First-principles data

We ran DFT-PBEsol on a (0001)-oriented surface of hexagonal TaSi₂ (11.0 Å thick film) and found that its average DOS within approximately ±0.2 eV of the Fermi level is 0.725 states/eV per atom.
When a (101̄0)-oriented surface of In₃Ag₂ (P3̄m1) (8.1 Å thick film) is calculated with vdW-DF-cx (remark: doubtful), the average DOS within approximately ±0.2 eV of the Fermi level is 0.331 states/eV per atom.
We ran RPBE on a (112̄0)-oriented surface of ordered FeTe₀.₅Se₀.₅ (R3̄m) (3.6 Å thick film) (remark: doubtful) and found that its average DOS within approximately ±0.2 eV of the Fermi level is 0.937 states/eV per atom.
We ran vdW-DF-C09 on Ta₂PdS₂Se₄ (C2/m) and found that its average DOS within approximately ±0.2 eV of the Fermi level is 0.189 states/eV per atom.
When a (010)-oriented surface of ordered Ge₀.₅SiSn₀.₅C (Cm) (5.2 Å thick film) is calculated with DFT-PBE, the average DOS within approximately ±0.2 eV of the Fermi level is 0.408 states/eV per atom.
We ran DFT-PBEsol on a (100)-oriented surface of CoFeMn (Fmm2) (5.5 Å thick film) (remark: doubtful) and found that its average DOS within approximately ±0.2 eV of the Fermi level is 1.384 states/eV per atom, its spin polarization near the Fermi level is -16.06 % and its largest single-site spin moment (m_max) is 3.711 μ_B.
We ran r²SCAN+rVV10 on a (110)-oriented surface of CsCl-type NiBe (7.3 Å thick film) and found that its average DOS within approximately ±0.2 eV of the Fermi level is 0.452 states/eV per atom.
When a 2D form of ZrCl (R3̄m) (1-layer-thick film) is calculated with DFT-r2SCAN (remark: doubtful), the average DOS within approximately ±0.2 eV of the Fermi level is 0.210 states/eV per atom.
We ran DFT (LDA) on a (100)-oriented surface of AuRuGe₂ (Pmn2₁) (3.7 Å thick film) and found that its average DOS within approximately ±0.2 eV of the Fermi level is 0.858 states/eV per atom.
We ran DFT-PBEsol on the (100) surface of W5Mo2 (Fmmm) (7.9 Å film) and found that its average DOS within approximately ±0.2 eV of the Fermi level is 1.003 states/eV per atom.
When PtCu (P4/mmm) is calculated with DFT-PBEsol (remark: doubtful), the average DOS within approximately ±0.2 eV of the Fermi level is 0.938 states/eV per atom.
When the (110) surface of fcc Ir (Fm-3m) (6.8 Å film) is calculated with DFT-PBE, the average DOS within approximately ±0.2 eV of the Fermi level is 1.570 states/eV per atom.
When Sn₄Cu (Ccce) is calculated with revPBE, the average DOS within approximately ±0.2 eV of the Fermi level is 0.425 states/eV per atom.
We ran DFT-r2SCAN on a thin (101̄0)-oriented layer of PdMnGe (thickness ~10 Å, Pt replacing the outermost Pd atoms) and found that its average DOS within approximately ±0.2 eV of the Fermi level is 0.325 states/eV per atom, its spin polarization near the Fermi level is 5.39 % and its largest single-site spin moment (m_max) is 3.981 μ_B.
When a (100)-oriented surface of Ti₅ZrN₆ (C2/m) (19.5 Å thick film) is calculated with DFT-PBE, the average DOS within approximately ±0.2 eV of the Fermi level is 0.458 states/eV per atom.
When Al₂CuAu (P2₁/m) is calculated with DFT (LDA), the average DOS within approximately ±0.2 eV of the Fermi level is 0.235 states/eV per atom.
We ran DFT-PBE on a 2D form of Zr₂HfSe₅Te (Cm) (2-layer slab) (remark: doubtful: the average over energy may be far from the value at the Fermi level itself, and can even change the other way) and found that its average DOS within approximately ±0.2 eV of the Fermi level is 0.121 states/eV per atom.
When the (100) surface of WMo3 (C2/m) (13.3 Å film) is calculated with DFT-r2SCAN (remark: doubtful), the average DOS within approximately ±0.2 eV of the Fermi level is 0.678 states/eV per atom.
We ran DFT-PBE on the (110) surface of Ti2CN (P4/mmm) (10.7 Å film) and found that its average DOS within approximately ±0.2 eV of the Fermi level is 0.330 states/eV per atom.
When the (311) surface of Au (Fm-3m) (13.8 Å film) is calculated with revPBE, the average DOS within approximately ±0.2 eV of the Fermi level is 0.241 states/eV per atom.
When a (112̄0)-oriented surface of Ca₂N (R3̄m) (5.3 Å thick film) is calculated with DFT-r2SCAN, the average DOS within approximately ±0.2 eV of the Fermi level is 0.575 states/eV per atom.
When a (110)-oriented surface of Sn₄Ni₃ (C2/m) (11.6 Å thick film) is calculated with DFT-r2SCAN, the average DOS within approximately ±0.2 eV of the Fermi level is 0.599 states/eV per atom.
When a 2D form of FeMnSe₂ (P4̄m2) (4-layer slab) is calculated with DFT-PBEsol, the average DOS within approximately ±0.2 eV of the Fermi level is 0.895 states/eV per atom, the spin polarization near the Fermi level is 0.24 % and the largest single-site spin moment (m_max) is 1.830 μ_B.
We ran DFT-r2SCAN on a (0001) film of Co (about 8 Å thick, with Pd for the outermost Co) and found that its average DOS within approximately ±0.2 eV of the Fermi level is 0.825 states/eV per atom, its spin polarization near the Fermi level is -58.65 % and its largest single-site spin moment (m_max) is 2.010 μ_B.
When a sheet of CuSnO2 (P4mm) (1 layer) is calculated with vdW-DF-cx, the average DOS within approximately ±0.2 eV of the Fermi level is 0.240 states/eV per atom.
When a (001)-oriented surface of Ta₂C (Fd3̄m) (8.8 Å thick film) is calculated with DFT-r2SCAN, the average DOS within approximately ±0.2 eV of the Fermi level is 0.605 states/eV per atom.
We ran DFT-PBE on a (112̄0)-oriented surface of PbTaSe₂ (P6̄m2) (3.4 Å thick film) (remark: doubtful) and found that its average DOS within approximately ±0.2 eV of the Fermi level is 0.584 states/eV per atom.
We ran DFT-PBE on AgAl (P-6m2) and found that its average DOS within approximately ±0.2 eV of the Fermi level is 0.242 states/eV per atom and its ⟨v_F⟩ is 9.943 10⁵ m/s.
We ran DFT (LDA) on FeB-type TiSi and found that its average DOS within approximately ±0.2 eV of the Fermi level is 0.315 states/eV per atom.
We ran DFT-PBE on the (100) surface of WMo5 (P2/m) (8.2 Å film) and found that its average DOS within approximately ±0.2 eV of the Fermi level is 0.743 states/eV per atom.
We ran DFT-PBEsol on W2Mo (Cmme) and found that its average DOS within approximately ±0.2 eV of the Fermi level is 0.511 states/eV per atom.
When Mn2SiGe (P21) is calculated with DFT (LDA), the average DOS within approximately ±0.2 eV of the Fermi level is 0.823 states/eV per atom, the spin polarization near the Fermi level is -31.44 % and the largest single-site spin moment (m_max) is 1.028 μ_B.